Simulation summary

Compound & Symmetry & Case & expt. & Theory & Remark & Result \\
\hline
1T-PtSe$_2$ & - & isolated sheet, number of layers: 1 & - & LDA & - & VBM depth below vacuum 5.88 eV \\
rhombohedral Ta$_4$ZrC$_5$ & #166 & $\mathrm{Hf_{Zr}}$ center, 1 out of 4 & - & rev-vdW-DF2 & doubtful & electronic density of states near the Fermi level (within about 0.4 eV) 0.272 states/eV per atom \\
PtCo & - & (001)-oriented film, ~9 Å thick ({10-10} of the parent hexagonal lattice), outermost Pt replaced by Rh & - & PW91 & - & electronic density of states near the Fermi level (within about 0.2 eV) 1.185 states/eV per atom; spin polarization ratio near the Fermi energy -46.72 %; largest local spin magnetic moment μ$_{spin}$ 1.947 μB \\
trigonal Ga$_3$InSe$_3$S & #156 & - & - & PBE+D3(BJ) & - & length of lattice vector a 3.786 angstrom; c lattice constant 15.91 angstrom \\
trigonal Al$_2$Ga$_3$InN$_6$ & #156 & - & - & PBEsol & - & length of lattice vector a 3.211 angstrom; c lattice constant 15.74 angstrom \\
perovskite NiKF$_3$ & #221 & $\mathrm{Va_{K}}$[0] center, 40-atom simulation cell & - & PBEsol+U & doubtful & cell spin magnetic moment 0.124 μB; largest local spin magnetic moment μ$_{spin}$ 1.816 μB \\
monoclinic CrTi$_3$N$_4$ & #12 & (010) slab, film thickness 7.4 Å & - & PBEsol & - & electronic density of states near the Fermi level (within about 0.2 eV) 0.482 states/eV per atom; spin polarization ratio near the Fermi energy -12.61 %; largest local spin magnetic moment μ$_{spin}$ 1.472 μB \\
rhombohedral Zn$_5$S$_2$Se$_2$Te & #160 & (11-20) slab, film thickness 7.9 Å & - & PBE & - & VBM depth below vacuum 5.45 eV \\
Sn2Si3GeN8 & Pm & In substituting for Sn (site 1 of 2), 1 in 4 & - & PET-OMat-S (machine-learned potential) & - & substitution energy 1.09 eV \\
rhombohedral Ge$_3$C & #160 & (11-20) slab, film thickness 3.7 Å & - & PBE & - & specific surface energy 0.39 J/m2 \\
monoclinic BiSbSeTe$_2$ & #12 & isolated sheet, number of layers: 1 & - & HSE06@PBE & - & electron affinity χ 4.21 eV \\
monoclinic ScYF$_6$ & #5 & - & - & r2SCAN & - & calculated band-gap energy 6.49 eV \\
monoclinic Zn$_5$CdSe$_5$Te & #8 & $\mathrm{Se_{i}}$[0] center, 36-atom host supercell, chemical potentials taken from the elemental phases & - & r2SCAN & - & E$_f$ 1.90 eV \\
cubic NiH & #225 & - & - & PBEsol & - & V/N 6.2 A^3/atom \\
monoclinic SiO$_2$ & #4 & (100) slab, film thickness 13.0 Å & SiO2 (phase not stated): electron affinity = 0.9 eV & LDA & - & electron affinity χ 5.14 eV \\
orthorhombic NiCoGeSi & #31 & $\mathrm{Ga_{Co}}$ center, dopant: Ga, 25% & - & PBE & - & electronic density of states near the Fermi level (within about 0.4 eV) 0.355 states/eV per atom \\